Simulation summary

orthorhombic Li1 O8 Pu2 Tl1 in Cmmm
functional: r2SCAN
density of states effective mass for electrons: 4.7 m_0
Nc at 300 K: 2.6e+20 cm^-3
CB1–CB2 separation within the CBM spin channel: 0.15 eV
hole eff. mass: 5.7 m_0
density-of-states mass md* for holes: 11 m_0
valence band effective density of states Nv at 300 K: 8.9e+20 cm^-3

La2Ni3As4 in P-4m2
functional: r2SCAN
mean imaginary part of the interband dielectric function from 800 to 2500 nm: 24

orthorhombic Bi1 Na1 Ni1 O4 in Imma
functional: r²SCAN+U shifted to the HSE06 gap
calculated absorption edge offset above Eg: 1.20 eV
direct absorption onset at α = 10 μm⁻¹: 3.36 eV
absorption coefficient at 589 nm from direct transitions: 0.063 per μm
ideal solar cell efficiency for a 0.5 μm thick absorber with direct absorption only: 5.4 %

trigonal Pd2 Rh2 Ru1 in P-3m1
functional: r2SCAN
⟨q_Bader⟩(Ru): 0.18 e
⟨q_Bader⟩(Rh): -0.03 e
⟨q_Bader⟩(Pd): -0.06 e